Computed values

- FeCo$_2$B (space group Pnma, no. 62), (1 1 0) surface: r2SCAN surface energy per unit area 2.51 J/m²
- V4N5 (space group I4/m): r2SCAN volume per atom 9.0 Å^3/atom
- Pd$_2$HfO$_5$ (space group P$\bar{1}$, no. 2): r2SCAN volume per atom 11.5 Å^3/atom
- Sr2AlGeRu2O10 (space group Pc): r2SCAN+U net magnetization 0.06 μB/atom
- Cu$_2$RuO$_6$ (space group P321, no. 150): r2SCAN volume per atom 9.8 Å^3/atom
- Sc$_3$AlCrN$_5$ (space group P3m1, no. 156): r2SCAN density ρ 4.36 g/cm3, formation energy ΔE$_{cp}$ relative to the most competing phases 143 meV/atom, atomization energy per atom 5.98 eV/atom
- Y$_4$Co$_3$MnO$_{14}$ (space group R$\bar{3}$m, no. 166): r2SCAN+U (remark: the magnetic order is undecided) largest atomic magnetic moment 2.67 μB, saturation magnetic polarisation J$_s$ 0.19 T, energy advantage of parallel spin alignment over the best alternative arrangement -4 meV per magnetic atom
- BaMgVF$_6$ (space group C2, no. 5): r2SCAN+U largest atomic magnetic moment 2.26 μB, saturation magnetic polarisation J$_s$ 0.00 T, energy advantage of parallel spin alignment over the best alternative arrangement -5 meV per magnetic atom
- Cs$_2$Mg$_3$Te$_4$ (space group Ibam, no. 72): G₀W₀@r2SCAN, before the exciton one-shot GW bandgap before subtracting the exciton binding energy 4.28 eV
- ordered Hg$_{0.5}$Zn$_{0.5}$S (space group I$\bar{4}$2d, no. 122): r2SCAN+rVV10 density ρ 6.18 g/cm3, formation energy ΔE$_{cp}$ relative to the most competing phases 25 meV/atom, atomization energy per atom 2.73 eV/atom
- VW (space group Pm-3m), (310) surface: r2SCAN workfunction 3.94 eV
- Zr$_2$SiSe$_6$ (space group Pm, no. 6): r2SCAN+rVV10 ΔE$_f$ -1.17 eV/atom